Computed values

According to ωB97M-V/SMD//B3LYP-D4, the third transition state in the aqueous cleavage of the Si-O bond of Si(OH)F2-OH by HF with HCl (3 further explicit waters, etchant at 1 mol/L, its parts already together, associative path; at this point: Si-O breaks) has a Si-O Wiberg bond order (bond to the leaving group) of 0.26, an IAO charge on the central Si atom of 2.06 e and a q$_{IAO}$(leaving O) of -0.69 e. According to ωB97M-V/SMD//B3LYP-D4, the first transition state in the aqueous cleavage of the Si-O bond of SiF3-OAl(OH)3⁻ (a cluster model of a silicate of Al) by water (helped by H3PO4) (3 further explicit waters, etchant at 1 mol/L, associative path; at this point: Si-O forms and H transfer) has a Si-O Wiberg bond order (bond to the leaving group) of 0.90, an IAO charge on the central Si atom of 2.02 e, a q$_{IAO}$(leaving O) of -1.06 e and a Si-O Wiberg bond order (forming bond) of 0.26. At the ωB97M-V/SMD//B3LYP-D4 level, the first intermediate in the aqueous cleavage of the Si-O bond of Si(OH)3-OSi(OSiH3)3 (a cluster model of SiO2) by HF2⁻ (3 further explicit waters, etchant at 1 mol/L, associative path; at this point: adduct) shows a Si-O Wiberg bond order (bond to the leaving group) of 0.51, an IAO charge on the central Si atom of 1.90 e, a q$_{IAO}$(leaving O) of -1.01 e and a bond order (Wiberg) of the new Si–F linkage of 0.48. According to ωB97M-V/SMD//B3LYP-D4, the 2nd TS of Si-O scission in SiO$_2$ wet etching (etchant H$_3$PO$_4$, water solvent, cluster model Si(OH)$_2$F-OSiH$_3$) (6 further explicit waters, etchant at 1 mol/L, associative path; at this point: H transfer) has a Si-O Wiberg bond order (bond to the leaving group) of 0.43, an IAO charge on the central Si atom of 1.91 e and a q$_{IAO}$(leaving O) of -0.93 e.